Na₂Sb₃F₁₁ (C2/m, #12) | r²SCAN+rVV10 | mass per unit volume: 3.88 g cm⁻³ | decomposition energy ΔEd (compound minus competing phases): 104 meV per atom | crystal binding energy relative to isolated atoms: 3.84 eV atom⁻¹
RbInH2 (Cmcm) | r2SCAN meta-GGA | mass per unit volume: 3.53 g cm⁻³ | decomposition energy ΔEd (compound minus competing phases): -41 meV per atom | crystal binding energy relative to isolated atoms: 2.19 eV atom⁻¹